Calculated properties

S at the [0001] Σ13 (314̄0) symmetric tilt grain boundary in hcp Ru, substituting for Ru on the boundary plane, one solute atom per 0.83 nm² by r²SCAN (remark: this method missed its lab check) => energy change on moving the solute from a substitutional site in bulk Ru to the segregation site -1.56 eV
Hf at the Ru(0001)/TiN(111) coincidence interface with Ti-terminated TiN, one solute atom per 1.01 nm², matched at 16:13 surface cells, rotated by 13.9°, TiN strained by 0.3% and 0.3% by RPBE (remark: not checked against measurements; an idealized interface, with no sites tried inside the TiN) => solute segregation energy to the lowest-energy site from a substitutional site in bulk Ru (negative if bound) -0.27 eV
Mn at the coincidence interface of Ru(0001) with O-terminated α-quartz SiO2(0001), most stable interstitial site, one solute atom per 0.82 nm², matched at 13:4 surface cells, rotated by 13.9°, SiO2 strained by -0.9% and -0.9% by r²SCAN (remark: not checked against measurements; an idealized interface, with no sites tried inside the SiO2) => energy change on moving the solute from a substitutional site in bulk Ru to the segregation site -1.80 eV